First-principles data

At the DFT-r2SCAN level, LaHoO2Te (space group P4/nmm) shows a formation energy from the elements of -3.28 eV atom⁻¹.
At the a learned potential, Reuss's bound at 300 K, on a structure that the potential relaxed and DFT didn't level, Ir$_3$Zn$_2$Ge (space group P$\bar{3}$m1, no. 164) shows a Reuss-averaged bulk modulus B$_R$ at 300 K (ML potential) of 227.1 GPa.
At the DFT-r2SCAN level, CsRb(BF$_4$)$_2$ (space group R$\bar{3}$m, no. 166) (remark: without LO-TO splitting) shows a top zone-centre optical mode of 1109 cm-1.
According to DFT-r2SCAN, LaTh4Ni2 (space group Cmmm) (no spin) has a mean atomic volume of 26.8 Å3/atom.
According to G0W0@r2SCAN, LiZnBO3 (space group C2/c) has a minimum direct gap from r²SCAN-based G₀W₀ of 7.12 eV and an energy difference between the lowest direct and fundamental quasiparticle gaps (G₀W₀, r²SCAN starting point) of 0.25 eV.
At the vdW-DF-cx level, KBi (space group Imma, no. 74) shows a magnetic moment of 0.00 μB/atom.
According to phonons alone in PBEsol, at 300 K, TiMoH$_4$ (space group R$\bar{3}$m, no. 166) has an electron mean free path λ (300 K) of 4.3 nm.
According to DFT-r2SCAN, Na$_7$Hf$_6$F$_{31}$ (space group R$\bar{3}$, no. 148) has a formation energy from the elements of -3.79 eV atom⁻¹.
At the PBEsol, Reuss's bound at 300 K level, CaSn3 (space group Pm-3m) shows a PBEsol Reuss bulk modulus K$_R$ at 300 K of 46.8 GPa.
At the r2SCAN+rVV10 level, CdZnSi$_2$As$_4$ (space group P222$_1$, no. 17) shows a density ρ of 4.93 g/cm^3 and a cohesive energy E$_c$ of 3.32 eV atom⁻¹.
According to DFT-HSE06, ZnCN$_2$ (space group R3m, no. 160) has a calculated smallest direct gap of 4.68 eV.
At the DFT-HSE06 level, NaAgF$_4$ (space group C2/m, no. 12) shows a calculated VBM–CBM gap of 3.54 eV.
At the r2SCAN+rVV10 level, K$_3$Cu$_3$P$_2$ (space group R$\bar{3}$m, no. 166) shows a min ω$_{opt}$(Γ) of 85 cm-1 and a highest phonon frequency at Γ with the non-analytical term correction of 389 cm-1.
At the DFT-HSE06 level, Tl$_2$YSbS$_4$ (space group P2/c, no. 13) shows a calculated smallest direct gap of 1.42 eV.
According to DFT-HSE06, SrO2 (space group I4/mmm) has a calculated VBM–CBM gap of 4.68 eV.
According to DFT-r2SCAN, Ba$_2$P (space group Pnma, no. 62) has a maximum on-site magnetic moment of 0.16 Bohr magnetons, a magnetization of 0.10 T, a magnitude of the spin polarization at the Fermi level of 45 % and an energy advantage of parallel spin alignment over the best alternative arrangement of 45 meV per magnetic atom.
At the DFT-PBEsol level, Sc$_3$SnN (space group Pm$\bar{3}$m, no. 221) shows a formation energy from the elements of -1.30 eV atom⁻¹.
According to r2SCAN, on the structure from r2SCAN+rVV10, Bi8GaB23S48 (space group P1) has an electronic contribution to the dielectric constant (r2SCAN) of 5.53.
According to DFT-r2SCAN, TiNbMo$_4$ (space group P4/mmm, no. 123) has a r2SCAN resistivity of a square wire of width 8 nm at 300 K of 14.9 uOhm cm.
At the DFT-r2SCAN level, BaMn2As2 (space group I4/mmm) shows a density ρ of 5.64 g/cm^3, an E$_{hull}$ (compound itself excluded from the hull) of -184 meV/atom and a cohesive energy E$_c$ of 3.84 eV atom⁻¹.
According to PBEsol with the coupling to phonons, PaAu$_2$In (space group Fm$\bar{3}$m, no. 225) has a γ of 6.10 mJ/(mol K²).
According to anisotropic Eliashberg theory in PBEsol, C15 YbAl$_2$ has an anisotropic Eliashberg T$_c$ of 0.0 K.
At the DFT-PBEsol level, Y2ZnH2 (space group I4/mmm) shows an electron-phonon resistivity at 300 K along the direction of highest conductivity of 19.68 uOhm cm, a ratio of the largest to the smallest principal resistivity of 4.13, a phonon-limited electrical resistivity at 77 K from the Ziman formula of 4.52 uOhm cm, a temperature coefficient of the phonon-limited resistivity at 300 K of 0.369 % per K, a Drude scattering time τ at 300 K of 12.3 fs and an unscreened plasma energy ħω_p calculated with the PBEsol functional of 3.89 eV.
At the DFT-HSE06 level, SiP2O7 (space group P21/c) shows a calculated smallest direct gap of 7.50 eV.